Computed values

formula & case & functional & net spin magnetization summed over all B sites [electrons] & net spin magnetization summed over all N sites [electrons] \\
\hline
cubic BN & nitrogen-on-boron antisite defect, spin-1/2 center with charge -1, near-Cs symmetry & r2SCAN on HSE06 geometries & 0.03 & 0.97 \\